DFT results

## RhSi (rhodium silicide) (Pnma), dissolved Re, rich limits set by the pure elements or spontaneous vacancies, ignoring other compounds
r2SCAN results
remark: this method missed its lab check
equilibrium activation energy of diffusion by Rh vacancies, from its most stable site (Rh-rich): 5.76 eV
equilibrium activation energy of diffusion by Rh vacancies, from its most stable site (Si-rich): 4.07 eV